Computed values

Q: What does RPBE give for Ti substituting for Cu at the (211) twin boundary in θ-CuAl2 (1.36 solute atoms per nm²) (remark: not checked against measurements; may include another fault beside the boundary; a lower, rearranged form isn't counted)?
A: The segregation energy from the same sort of site in bulk CuAl2 (negative if bound) (most stable site) is -0.62 eV.